First-principles data

Task: estimate the r²SCAN+rVV10 result for tetragonal La$_{2}$BiO$_{2}$ (101) grown on tetragonal AgYTe$_{2}$ (101).
Answer: minimum interfacial distance 2.06 Å and interface dipole Δ -2.19 eV

Task: estimate the r²SCAN+rVV10 result for cubic LaS (100) grown on orthorhombic CuSbS$_{2}$ (001).
Answer: minimum interfacial distance 2.78 Å and interface dipole Δ -3.12 eV

Task: estimate the r²SCAN+rVV10 result for orthorhombic Pd$_{3}$B (110) grown on cubic NaBr (100).
Answer: minimum interfacial distance 2.59 Å and interface dipole Δ 1.36 eV

Task: estimate the r²SCAN+rVV10 result for cubic Al (100) grown on tetragonal InGaAs$_{2}$ (112) [zincblende (110)].
Answer: minimum interfacial distance 2.48 Å and interface dipole Δ -0.03 eV

Q: What does r²SCAN+rVV10 give for TaN (10$\bar{1}$1) [P$\bar{6}$m2] grown on monoclinic In$_{6}$S$_{7}$ (001)?
A: The minimum interfacial distance is 2.40 Å and the interface dipole Δ is -0.84 eV.

Q: What does r²SCAN+rVV10 give for tetragonal Zr$_{2}$Ni (110) grown on orthorhombic AlGaN$_{2}$ (010) [wurtzite (10-10)]?
A: The minimum interfacial distance is 2.28 Å and the interface dipole Δ is -0.20 eV.

Task: estimate the r²SCAN+rVV10 result for R-3c Ti2O3(01-12) on Fddd BaAu2P4(001).
Answer: minimum interfacial distance 2.39 Å

Q: What does r²SCAN+rVV10 give for cubic ScRh$_{3}$ (110) grown on orthorhombic ScAlN$_{2}$ (110) [wurtzite (10-10)]?
A: The minimum interfacial distance is 2.01 Å and the interface dipole Δ is 1.26 eV.

Task: estimate the r²SCAN+rVV10 result for orthorhombic Ni$_{2}$Si (100) grown on monoclinic YNbO$_{4}$ (010).
Answer: minimum interfacial distance 1.88 Å and interface dipole Δ 0.42 eV

Task: estimate the r²SCAN+rVV10 result for trigonal IrGe$_{4}$ (0001) grown on cubic K$_{2}$S (111).
Answer: minimum interfacial distance 2.31 Å and interface dipole Δ 2.37 eV

Task: estimate the r²SCAN+rVV10 result for hexagonal NbSe$_{2}$ (0001) grown on hexagonal LiO (0001).
Answer: minimum interfacial distance 2.74 Å and interface dipole Δ 2.85 eV

Q: What does r²SCAN+rVV10 give for cubic TaC (100) grown on cubic SrTe (100)?
A: The minimum interfacial distance is 2.87 Å and the interface dipole Δ is 0.47 eV.

Q: What does r²SCAN+rVV10 give for R-3m Bi4Se3(0001) on Cm ScAl3N4(010) [wurtzite (11-20)]?
A: The minimum interfacial distance is 2.17 Å and the interface dipole Δ is 0.55 eV.

Q: What does r²SCAN+rVV10 give for tetragonal MnPd (110) grown on cubic CaF$_{2}$ (110)?
A: The minimum interfacial distance is 2.19 Å and the interface dipole Δ is 2.05 eV.

Q: What does r²SCAN+rVV10 give for orthorhombic ZrGe$_{2}$ (001) grown on monoclinic As$_{2}$Te$_{3}$ (001)?
A: The minimum interfacial distance is 2.42 Å and the interface dipole Δ is -0.23 eV.

Q: What does r²SCAN+rVV10 give for monoclinic In$_{2}$Si$_{2}$O$_{7}$ (010) grown on orthorhombic BaAu$_{2}$P$_{4}$ (001)?
A: The minimum interfacial distance is 1.69 Å.